First-principles data

When a zero-bias MIM junction of FE Hf<sub>0.5</sub>Zr<sub>0.5</sub>O<sub>2</sub>(111) (Pca2_1) with Ru(0001) on both sides (film of 6 cation layers, cation-ordered alloy, lattice-matched hcp Ru, sharp interfaces and one domain, cubic fluorite as the P = 0 reference, first metal plane of the top electrode made of W, P up, toward the top interface) is calculated with LDA on r²SCAN+rVV10 geometries (remark: not checked against measurements; the film became distorted at an interface), the ΔΦ<sub>B</sub>,n,top relative to the unmodified interface is -0.67 eV.